First-principles data

Q: What does HSE06+D3 give for BaB₂Se₆ (Cmce)?
A: The calculated bandgap energy is 2.6 eV.

Task: estimate the r2SCANh result for PbO (P4/nmm).
Answer: calculated bandgap energy 2.4 eV
Measurements on it find a band gap of 1.92 eV (α-PbO litharge, tetragonal).

Q: What does DFT-r2SCAN give for cubic Rb₂Te?
A: The calculated bandgap energy is 2.3 eV.
In experiments on Rb2Te (phase not stated), the band gap is 3.3 eV.

Task: estimate the DD-RSH-CAM with spin-orbit coupling result for Sr₂TeF₂ (I4/mmm).
Answer: calculated bandgap energy 3.9 eV

Task: estimate the DFT-r2SCAN result for ScCo₂B₂ (I4/mmm).
Answer: calculated bandgap energy 0.0 eV

Task: estimate the DFT-HSE06 result for BN (P63/mmc).
Answer: calculated bandgap energy 5.6 eV
Experimentally, it has a band gap of 5.8 eV (hexagonal, direct).

Task: estimate the DFT-HSE06 result for Ca₁₀Si₃O₁₂(SO₄)₃F₂ (Pm).
Answer: calculated bandgap energy 6.5 eV

Q: What does DFT-r2SCAN give for BaAgSeF (P4/nmm)?
A: The calculated bandgap energy is 1.8 eV.